Compound	System	Theory	Remark	ΔEa,app (covered − clean), with gas-phase reference states [eV]
reaction H2* → 2 H* on Ru(0001) precovered with 1.3 PhEt per nm²	1.59 nm² cell, PhEt: ethylbenzene	optB88-vdW//rev-vdW-DF2	the same calculation in rev-vdW-DF2 missed its lab check on clean surfaces' barriers; the clean surface's cell may differ in width	0.06
MoBr4* → MoBr3* + Br* on Mo(110) already carrying 5.3 × 10¹⁴ I adatoms/cm²	A = 1.12 nm²	optB88-vdW//rev-vdW-DF2	the same calculation in rev-vdW-DF2 missed its lab check on clean surfaces' barriers; the barrier may be too high, as the path starts above the reactants' lowest state; the layer rearranges into a higher form than its reference, and a lower one may exist; the barrier may be too low, as DFT didn't follow the whole path; the clean surface's value is doubtful	4.45
the reaction SiI4* → SiI3* + I* on Si-terminated tetragonal MoSi2(112) precovered with 7.3 Si per nm²	1.24 nm² cell	RPBE//rev-vdW-DF2	the search may have missed a lower arrangement of the layer; the clean surface was searched harder than the layer; it binds differently on the clean surface; the clean surface's value is doubtful	1.05
SiH* → H* + Si* on CO-precovered Rh(111) (7.9 CO/nm²)	A = 1.01 nm²	rev-vdW-DF2	this method missed its lab check on clean surfaces' barriers; the barrier may be too high, as the path starts above the reactants' lowest state; the clean surface's value is doubtful	0.38